Q: What does r²SCAN+rVV10 give for Cs2Be2AsP (space group Cm)?
A: The E$_{f}$ is -0.60 eV atom⁻¹.

Q: What does r²SCAN+rVV10 give for monoclinic C$_{6}$H$_{14}$O$_{5}$ (space group #4)?
A: The E$_{f}$ is -0.54 eV atom⁻¹.

Task: estimate the r²SCAN+rVV10 result for KCuGa2Cl8 (space group P-3).
Answer: E$_{f}$ -1.45 eV atom⁻¹

Q: What does r2SCAN give for triclinic LiSrP$_{3}$O$_{9}$ (space group #2)?
A: The E$_{f}$ is -2.64 eV atom⁻¹.